Crystal	Theory	Remark	Nearest-neighbour C_ads–Rh_surf distance [angstrom]	Nearest-neighbour H_ads–Rh_surf distance [angstrom]	d_C–H of the adsorbed species [angstrom]	Maximum C-C bond length within the adsorbate [angstrom]
CH3CH2CH2CH/Rh(111)	rev-vdW-DF2	some starts fell apart, so it may be short-lived	2.02	1.72	1.25	1.54